{"formula": "AlN (10-10) surface, otherwise clean", "case": "reaction SiH4(g) + NH2* → NH(SiH3)* + H2(g) (exchange with a surface group; the two bonds swap partners) at a surface Al atom, next to an H-covered N atom, in-plane cell area 1.23 nm²", "xc": "r2SCAN+rVV10", "zero-point correction to the adsorption energy before reaction [eV]": 0.15}
{"formula": "otherwise hydrogen-covered (11-20) face of 4H-SiC", "case": "reaction Si2H6(g) → SiH3* + SiH3* (dissociative adsorption; SiH3 goes to the Si atom and SiH3 to the C atom) at two bonded surface atoms (bare Si and bare C), 1.07 nm² supercell", "xc": "r2SCAN+rVV10", "zero-point correction to the adsorption energy before reaction [eV]": 0.05, "zero-point correction to the reaction energy (from the separated reactants to the product) [eV]": 0.15}
{"formula": "NH-terminated TiN(111) with NH at every N site of the next layer", "case": "reaction N-H* + Zr(NMe2)4 → N-Zr(NMe2)3* + HNMe2 (first ligand exchange), 0.93 nm² surface cell", "xc": "r2SCAN+rVV10", "zero-point correction to the adsorption energy before reaction [eV]": 0.02, "zero-point correction to the reaction energy (from the separated reactants to the separated products) [eV]": 0.02}
{"formula": "bare Si(100), with buckled dimers (p(2×2))", "case": "reaction ZrCp(NMe2)3 → Zr(C5H5)(NMe2)2* + NMe2* (dissociative adsorption), 1.18 nm² cell", "xc": "r2SCAN+rVV10", "zero-point correction to the adsorption energy before reaction [eV]": 0.07, "zero-point correction to the reaction energy (from the separated reactants to the product) [eV]": 0.06}